Computed values

Within DD-PBE0 on HSE06 geometries, a defect pair of vanadium on the silicon site and arsenic on the silicon site in 4H-SiC in P6$_{3}$mc, no. 186 (4H polytype, charge 0, spin 1, on the hexagonal site of Si and the quasi-cubic site of Si, about Cs symmetry) is found to have a summed spin population Σρ(As) of 0.01 electrons, a summed spin population Σρ(C) of 0.04 electrons, a summed spin population Σρ(Si) of 0.12 electrons and a summed spin population Σρ(V) of 1.82 electrons.
Within HSE, Sn on Ga's site next to a vacancy of As in zinc-blende GaAs in F-43m (charge +1, spin 1/2, about Cs symmetry) (remark: this charge is never the stable one) is found to have a summed spin population Σρ(As) of 0.35 electrons, a summed spin population Σρ(Ga) of 0.56 electrons and a summed spin population Σρ(Sn) of 0.09 electrons.